Simulation summary

* InGaZnO4 (P2/m), N on O's site next to Sn on Ga's site, with its cations ordered, in its lowest form at each charge: DD-r2SCAN (remark: not checked against measurements) relaxation volume ΔV_rel of the 0 charge state 9.2 Å^3, biaxial strain coefficient of the formation energy, (001) plane, tensile strain positive, charge state q = 0 -41 meV/%, dE_f/dε (uniaxial stress ∥ [100], tensile ε > 0, q = 0) -5 meV/%